trigonal ordered ZnS₀.₅Te₀.₅ (No. 156)
functional: PET-OMat-S (machine-learned potential)
remark: without LO-TO splitting
highest-frequency Γ mode without LO–TO splitting: 273 cm⁻¹

cubic V₄C₃N (No. 221)
functional: GFN1-xTB (tight binding)
remark: without LO-TO splitting
highest-frequency Γ mode without LO–TO splitting: 503 cm⁻¹

monoclinic ordered Cd₀.₄Zn₀.₆Se₀.₄Te₀.₆ (No. 8)
functional: SevenNet-l3i5 (machine-learned potential)
remark: without LO-TO splitting
highest-frequency Γ mode without LO–TO splitting: 192 cm⁻¹

HfTiS4 (P-3m1), +2.4% uniaxial strain along [0001]
functional: PBE+D3(BJ)
remark: without LO-TO splitting
highest-frequency Γ mode without LO–TO splitting: 358 cm⁻¹

rhombohedral Na₂HCl (No. 166), (10-10)-plane biaxial strain: +0.5%
functional: PET-OMat-S+D3(BJ) (machine-learned potential)
remark: without LO-TO splitting
highest-frequency Γ mode without LO–TO splitting: 690 cm⁻¹

In2GaAlAs4 (Cm), on the lattice of In2GaAlP4
functional: DFT (PBEsol)
remark: without LO-TO splitting
highest-frequency Γ mode without LO–TO splitting: 402 cm⁻¹

orthorhombic ordered Sn₀.₅Si₀.₅O₂ (No. 65), (001)-plane biaxial strain: -2%
functional: DFT (r2SCAN)
remark: without LO-TO splitting
highest-frequency Γ mode without LO–TO splitting: 901 cm⁻¹

cubic ZrOSe (No. 216)
functional: DFT (PBE)
remark: without LO-TO splitting
highest-frequency Γ mode without LO–TO splitting: 260 cm⁻¹

monoclinic ordered Ba₀.₅Sr₀.₅Cd₂Si₂ (No. 8)
functional: PET-OMat-S (machine-learned potential)
remark: without LO-TO splitting
highest-frequency Γ mode without LO–TO splitting: 281 cm⁻¹

monoclinic Ga₅AlPSb₅ (No. 8)
functional: SevenNet-0 (machine-learned potential)
remark: without LO-TO splitting
highest-frequency Γ mode without LO–TO splitting: 307 cm⁻¹

tetragonal strontium lead titanium oxide Sr₂PbTiO₆ (No. 123)
functional: MACE-MPA-0 (machine-learned potential)
remark: without LO-TO splitting
highest-frequency Γ mode without LO–TO splitting: 721 cm⁻¹

SnTiO2Se (Pmm2)
functional: DFT-LDA
remark: without LO-TO splitting
highest-frequency Γ mode without LO–TO splitting: 751 cm⁻¹

cubic intermetallic Li₂AuGa (No. 216), under 5 GPa
functional: DFT (r2SCAN)
remark: without LO-TO splitting
highest-frequency Γ mode without LO–TO splitting: 427 cm⁻¹

L10 NiZn (No. 123), (001)-plane biaxial strain: +2%
functional: PET-MAD-S 1.6 (machine-learned potential)
remark: without LO-TO splitting
highest-frequency Γ mode without LO–TO splitting: 263 cm⁻¹

trigonal cesium titanium tungsten iodide Cs₂TiWI₆ (No. 164)
functional: PET-MAD-S 1.6 (machine-learned potential)
remark: without LO-TO splitting
highest-frequency Γ mode without LO–TO splitting: 188 cm⁻¹

WC-type tantalum mononitride, (0001)-plane biaxial strain: -2.4%
functional: DFT (PBEsol)
remark: without LO-TO splitting
highest-frequency Γ mode without LO–TO splitting: 582 cm⁻¹